Simulation summary

r2SCAN+rVV10 gives one CH4 molecule on free-standing graphene with a six-atom hole (one ring) whose 6 rim atoms each carry one H (at the transition state for passing through) an enlargement of the opening, measured as the mean in-plane movement of the guest's nearest neighbours away from it of 0.15 Å.